Calculated properties

NaSrZnBi [F-43m]
functional: PBEsol
calculated electronic band gap: 0.20 eV